DFT results

1. a free-standing (001) film of 6 cation layers cut from polar orthorhombic (Pca21) Hf0.5Zr0.5O2, polar axis c, Hf and Zr in alternate planes, 1×2 cell, with 2 × (OH⁻ added on the positive face and H⁺ added on the negative face), doped with 1 Ca for Hf and 1 O vacancy per 53 Å² cell, dopants in the outermost cation layer at the polarization's negative face: one-shot HSE06 on r2SCAN+rVV10 orbitals and geometries (remark: not checked against measurements) E_sol(Ca) per Ca, rocksalt CaO absorbed, monoclinic HfO₂ expelled -1.048 eV per Ca